Computed values

Formula; Method; Distance to the closest Ni atom at the transition state for the easiest surface hop [Å]; Height above the topmost atom of the clean surface at the saddle point of the lowest-barrier hop [Å]; Bader charge at the saddle point of the lowest-barrier hop [e]; Magnitude of the adatom's Hirshfeld spin moment at the transition state of the lowest-barrier hop [Bohr magnetons]
single Ru atom adsorbed on Ni(111); RPBE; 2.30; 1.80; 0.05; 2.42